Simulation summary

| Compound | Space group | System | Theory | Remark | Result |
|---|---|---|---|---|---|
| Ga2O3 in the amorphous state | - | O atom (neighbours Ga at 1.85 Å (which has 4 O), Ga at 1.94 Å (4 O), Ga at 1.98 Å (5 O); 3.49 Å from the defect) at an O vacancy (charge +1; the missing O was bonded to 3 Ga; nearest metals Ga at 1.9 Å, Ga at 2.3 Å, Ga at 2.9 Å, Ga at 3.2 Å and Ga at 3.5 Å) | HSE06 on r2SCAN geometries | a learned potential made the glass; this form is never the stable one in HSE06 | site-projected s spin magnetisation (PAW sphere) 0.006 electrons; p-orbital spin population in the atom's PAW sphere 0.045 electrons |
| cubic boron monoarsenide | F-43m, #216 | APB on (110), after sliding sideways from the ideal structure, under 2% tensile biaxial strain in the plane, repeated every 30 Å | DFT-r2SCAN | not checked against measurements | computed decrease in band gap 0.307 eV; valence band edge shift with respect to the perfect crystal 0.016 eV; ΔEc relative to the perfect crystal (positive = higher in energy) -0.291 eV |
| O⁻ + ReCl3⁺ ion-pair channel of gas-phase ReOCl3 under electron impact | - | - | ωB97M-V//ωB97X-D3(BJ) | not checked against measurements | thermochemical threshold at 0 K 13.00 eV |
| adsorbed SiH2Cl on the Si-terminated (111) surface of C54-phase TiSi2 at a N(CH3)2 precoverage of 3.7 nm⁻² | - | 1.36 nm² cell | optB88-vdW//rev-vdW-DF2 | the same calculation in rev-vdW-DF2 missed its lab check on clean surfaces; the layer rearranges into a higher form than its reference, and a lower one may exist | formation energy taking SiH4(g), HCl(g) and H2(g) as reference states -1.00 eV; shift in adsorption energy vs. the clean surface (positive if weaker) 0.35 eV |
| non-crystalline Si3N4 with areal densities of 4.3 F and 4.3 NH per square nanometre | - | reaction BuSH → SBu* + H* (by S-H scission, opening one of the surface's Si-N bonds; BuSH = butanethiol), 1.16 nm² cell, gas at 10 Pa | transition-state theory on ωB97M-V//r2SCAN+rVV10 | r2SCAN+rVV10 missed its lab check on sticking probabilities; its edge-sharing tetrahedra may be unusually reactive; one patch of a glass that a learned potential made; the product can fall back, so it assumes a further step that takes 1 s; the slab has a lower form | log10 of the site-normalised net rate (s⁻¹) at 150 °C, parallel reactions not considered -7.9; log10 of the site-normalised net rate (s⁻¹) at 250 °C, parallel reactions not considered -9.0; log10 of the site-normalised net rate (s⁻¹) at 350 °C, parallel reactions not considered -9.7; log10 of the site-normalised net rate (s⁻¹) at 450 °C, parallel reactions not considered -10.1 |
| Br atom elimination from PbBr2 upon gas-phase electron capture to leave the PbBr⁻ anion | - | - | ωB97M-V//ωB97X-D3(BJ) | not checked against measurements | thermochemical threshold at 0 K 1.53 eV |
| KAu4In2 | I4/mcm | r2SCAN structure | DFT-PBEsol | - | Fermi velocity averaged over the Fermi surface 9.41 ×10⁵ m/s |
| surface formed by adsorbing HCl on bare rutile SnO2(110) at an areal density of 4.7 nm⁻² | - | removal of one surface atom as H2O(g), 1.29 nm² cell | HSE06//r2SCAN+rVV10 | not checked against measurements; an upper bound; sensitive to the slab's thickness | removal energy at the easiest site found, with any ligands taken from the surface 1.60 eV |
| Cu2O(100) with 5.6 bridging OH per nm² (a model of copper's native oxide) | - | reaction BuPO3H2 → O2P(OH)Bu* + H* (by O-H scission; BuPO3H2 = butylphosphonic acid), 1.43 nm² cell, gas at 10 Pa | transition-state theory on r2SCAN+rVV10 | this method missed its lab check on sticking probabilities; a lower path may exist; with estimated vibrations | log10 of the forward prefactor in s⁻¹ at 250 °C, with the adsorbed state as the initial state 12.8; log10 of the surface reaction rate constant relative to the adsorbed state, k in s⁻¹, T = 250 °C 7.8 |
| bare copper(111) | - | reaction [CH2S]H* + RuO4 → [CH2S]ORuO2(OH)* at a full inhibitor layer of methanethiol (bound by MeSH → CH3S* + ½ H2; 6.1 per nm²), 1.48 nm² cell | r2SCAN+rVV10 | - | H–O distance between the reacting atoms in the transition state 1.03 angstrom; C–O distance between the reacting atoms in the transition state 2.76 angstrom; C–H distance between the reacting atoms in the transition state 1.71 angstrom |
| reaction 2 Co(EtCp)2(g) + 9/2 [Al(N(CH3)2)3]2(g) + 49/2 H2(g) → Co2Al9(s) + 27 CH3NCH2(g) + 28 CH4(g) | - | - | r2SCAN+rVV10//rev-vdW-DF2 | this method missed its lab check, putting depositions too far uphill | E_elec(products) − E_elec(reactants) 16.52 eV; reaction free energy at 200 °C with each gas at 1 bar -4.54 eV; reaction free energy at 300 °C with each gas at 1 bar -9.02 eV; reaction free energy at 400 °C with each gas at 1 bar -13.39 eV |
| a-InGaZnO4 at a low density of 5.24 g/cm³ | - | Ga atom (bonded to 4 O; 3.41 Å from the defect) at interstitial H (charge -1; as a hydroxyl; nearest metals Zn at 2.5 Å, In at 2.7 Å, In at 2.7 Å, Zn at 3.1 Å and In at 3.3 Å) | DFT-r2SCAN | such values missed their lab check; a learned potential made the glass; it may ionize in a larger cell; metals trap two of the electrons, and in HSE06 such forms are almost never as stable as charge +1; includes a lasting rearrangement of the glass | ⁷¹Ga quadrupolar coupling constant C_Q -16.4 MHz; quadrupolar asymmetry 0.62 |